{"compound": "ordered CdS0.25Se0.75", "space_group": "C2/m, no. 12", "system": "(010)-oriented surface, 5.9 Å film", "method": "HSE12s", "calculated energy gap [eV]": 0.00}
{"compound": "Hf2Zr3C5", "space_group": "C2/m", "system": "(100) surface, 19.0 Å film", "method": "SG4", "calculated energy gap [eV]": 0.00}
{"compound": "Ca2Ir2GaSi", "space_group": "P4mm, no. 99", "method": "HSE12", "calculated energy gap [eV]": 0.00}
{"compound": "NiV2S4", "space_group": "C2/m, no. 12", "system": "(001)-oriented surface, 10.4 Å film", "method": "HSEsol", "calculated energy gap [eV]": 0.00}
{"compound": "CoPt", "space_group": "P4/nmm", "system": "(100) surface, 10.7 Å film", "measured": "bulk CoPt (P4/mmm): band gap 0 eV (metallic, no gap)", "method": "HSE06", "calculated energy gap [eV]": 0.00}
{"compound": "Ta3W", "system": "film with its surfaces parallel to the (110) planes, about 9 Å thick", "method": "HISS", "calculated energy gap [eV]": 0.00}
{"compound": "TaNb6Co6", "space_group": "R-3m, no. 166", "system": "(10-11)-oriented surface, 8.4 Å film", "method": "HSE06", "calculated energy gap [eV]": 0.00}
{"compound": "MgZnIn", "space_group": "P-6m2", "system": "(11-20) surface, 13.9 Å film", "method": "mTASK", "calculated energy gap [eV]": 0.00}
{"compound": "NiAu", "space_group": "P4/nmm, no. 129", "system": "(001)-oriented surface, 6.9 Å film", "method": "HSE06", "calculated energy gap [eV]": 0.00}
{"compound": "Sn3BiTe4", "space_group": "R-3m", "method": "HSE06", "calculated energy gap [eV]": 0.00}
{"compound": "Hf3Ta3W2C8", "space_group": "P2/m", "method": "rev-vdW-DF2", "calculated energy gap [eV]": 0.00}
{"compound": "Ti5Co4Cu", "space_group": "P4/mmm", "system": "(101) surface, 11.5 Å film", "method": "r2SCAN", "remark": "doubtful", "calculated energy gap [eV]": 0.00}
{"compound": "Ag2CuAl2", "space_group": "R3m, no. 160", "system": "(11-20)-oriented surface, 8.6 Å film", "method": "HSE06", "calculated energy gap [eV]": 0.00}
{"compound": "Co2FeNi", "space_group": "Pmm2, no. 25", "method": "vdW-DF2", "calculated energy gap [eV]": 0.00}
{"compound": "ScCoFeGe2", "space_group": "I-4m2, no. 119", "method": "PBEsol+DMFT", "calculated energy gap [eV]": 0.00}
{"compound": "Ti4Cu3", "space_group": "P6/mmm", "method": "HSEsol", "calculated energy gap [eV]": 0.00}
{"compound": "AgSnSiP3", "space_group": "P1", "method": "HSE06", "calculated energy gap [eV]": 0.23}
{"compound": "Mo4Cr9", "space_group": "R-3m, no. 166", "method": "r2SCAN", "calculated energy gap [eV]": 0.00}
{"compound": "PbBiO2F", "space_group": "P21/m, no. 11", "method": "PBEsol", "calculated energy gap [eV]": 2.16}
{"compound": "GdPt2In", "space_group": "P63/mmc, no. 194", "system": "(10-10)-oriented surface, 7.9 Å film", "method": "HISS", "calculated energy gap [eV]": 0.00}
{"compound": "Ga2SnTe", "space_group": "I-42d", "system": "(110) surface, 6.5 Å film", "method": "HISS+SOC", "calculated energy gap [eV]": 0.43}
{"compound": "EuNiSi2", "space_group": "Cmcm, no. 63", "system": "(001)-oriented surface, 8.0 Å film", "method": "r2SCAN", "remark": "not the ground state", "calculated energy gap [eV]": 0.00}
{"compound": "SrCu", "space_group": "R-3m, no. 166", "system": "(11-20)-oriented surface, 8.5 Å film", "method": "r2SCAN", "calculated energy gap [eV]": 0.00}
{"compound": "MnFeSn4", "space_group": "I422, no. 97", "system": "(100)-oriented surface, 6.5 Å film", "method": "PBEsol", "calculated energy gap [eV]": 0.00}
{"compound": "Pt6Ni5Si", "space_group": "Cmmm, no. 65", "method": "r²SCAN+rVV10", "calculated energy gap [eV]": 0.00}
{"compound": "CaIrAlGa5", "space_group": "P4mm, no. 99", "method": "PBEsol", "calculated energy gap [eV]": 0.00}
{"compound": "Mn2Fe4CoNi2Pd3", "space_group": "Pmm2, no. 25", "method": "HSE03", "calculated energy gap [eV]": 0.00}
{"compound": "NbO2I", "space_group": "Pnma, no. 62", "system": "two-dimensional structure, 1 layer", "method": "LDA", "calculated energy gap [eV]": 0.88}
{"compound": "VPd6Cu5", "space_group": "Cmmm, no. 65", "system": "(010)-oriented surface, 11.7 Å film", "method": "HSE06", "calculated energy gap [eV]": 0.00}
{"compound": "CsK2Au2", "space_group": "Cmc21, no. 36", "system": "(100)-oriented surface, 5.1 Å film", "method": "HSE12s", "calculated energy gap [eV]": 0.00}
{"compound": "ordered W0.4Mo0.6", "space_group": "I4/mmm, no. 139", "system": "(110)-oriented surface, 8.9 Å film", "method": "HSE06", "calculated energy gap [eV]": 0.00}
{"compound": "ordered Zr0.5Ti1.5Ta3Si4", "space_group": "P1, no. 1", "method": "HSE06", "calculated energy gap [eV]": 0.00}